Q: What does DFT-HSE06 give for tetragonal CsNaPdH2 [I4mm]?
A: The calculated band gap is 0.81 eV.

Q: What does DFT-HSE06 give for trigonal Cs2PaCl6 [P-3m1]?
A: The calculated band gap is 3.39 eV.

Task: estimate the DFT-HSE06 result for monoclinic UO2(O2)·4H2O [C2/c].
Answer: calculated band gap 4.23 eV

Q: What does DFT-HSE06 give for trigonal LiMgWF6 [P-31c]?
A: The calculated band gap is 3.89 eV.

Q: What does DFT-HSE06 give for Na2PH [Cmcm]?
A: The calculated band gap is 2.20 eV.

Task: estimate the DFT-HSE06 result for Cs2ThMo3O12 [Pnnm].
Answer: calculated band gap 5.07 eV

Q: What does DFT-HSE06 give for paraelectric KH2AsO4?
A: The calculated band gap is 6.35 eV.

Task: estimate the DFT-HSE06 result for cubic Ra2CdOsO6 [Fm-3m].
Answer: calculated band gap 1.07 eV

Q: What does r²SCAN+rVV10 give for trigonal ThReBr [P-3m1]?
A: The calculated band gap is 0.00 eV.

Task: estimate the r²SCAN+rVV10 result for Tl2Bi2US6 [C2/m].
Answer: calculated band gap 0.96 eV

Task: estimate the DFT-HSE06 result for tetragonal Ba2Cu3AmO6 [P4/mmm].
Answer: calculated band gap 1.70 eV

Q: What does DFT-HSE06 give for Cs4Pa3NpS12 [Im-3m]?
A: The calculated band gap is 0.84 eV.